Calculated properties

According to WC, yttrium-site zirconium in LiYSe2 in R-3m (25% Zr substitution) has a calculated widest gap near the Fermi level of 1.158 eV and a calculated gap between filled and empty levels of 0.000 eV.

At the HSE06@PBE level, the (1 1 0) surface plane of chalcopyrite BeSnP2 (3.8 Å thick layer) shows an ionization energy of 5.82 eV.

According to PBE+D3(BJ), the (11-20) surface plane of InGaN2 in P3m1 (10.1 Å thick layer) has an ionization energy of 5.26 eV.

At the PBEsol level, the (0 0 1) surface plane of bcc Ta (8.2 Å thick layer) shows a mean distance to the nearest neighbour of 2.749 Å, a distance between the film's outermost nuclei of 6.183 Å and a shortest distance between two atoms of 2.723 Å.

According to PET-OMat-S (machine-learned potential), the (11-20) surface plane of Li5TlIn in R3m (11.4 Å thick layer) has a surface energy of 0.60 J/m2.

According to MACE-MPA-0+D3(BJ) (machine-learned potential), BiSbO4 in Cmmm has a formation energy of -1.54 eV/atom.

At the PBE level, a neutral Ga-on-In antisite in Cu2InGaS4 in I-4 (32-atom cell, from the pure elements) shows a formation energy of -0.27 eV.

According to PBEsol, SnGe3F8 in C2 has a density of 4.186 g/cm³, a mean distance to the nearest neighbour of 1.936 Å, a lattice constant a of 7.058 Å, a lattice constant b of 6.950 Å, a lattice constant c of 7.909 Å and a β of the conventional cell of 92.48 °.

According to PBE+D3(BJ), the (11-20) surface plane of Al3PAs2 in P3m1 (6.0 Å thick layer) has an ionization energy of 5.41 eV.

According to LDA, the (001) surface of Ta2TiC3 in Immm (18.8 Å film) (remark: doubtful: it includes the strain energy of another functional's geometry) has a surface energy of 4.16 J/m2.

According to PET-OMat-S (machine-learned potential), the (110) surface of RbKBrI in P4/mmm (3.5 Å film) has a surface energy of 0.11 J/m2.

At the PBEsol level, the (1 1 0) surface plane of MgZnO2 in P4/mmm (10.6 Å thick layer) shows a calculated band gap of 1.26 eV. As measured, Mg0.5Zn0.5O (alloy) has a band gap of 4.5 eV (film).